1. Ru (ruthenium) (P6_3/mmc, No. 194), (0001) cleavage with Ni replacing Ru atoms at the fracture plane, Ni coverage 3.95 atoms nm⁻² or 1 per 4 primitive 1×1 cells, no net cell charge, cleavage through a 2.13 Å interlayer gap: r2SCAN (remark: not checked against measurements) change in work of separation per Ni solute atom vs. the undoped crystal, without surface relaxation -0.61 eV, peak tensile stress in unrelaxed cleavage 37.4 GPa, relative change in maximum cleavage stress compared with the pristine crystal -5.5 %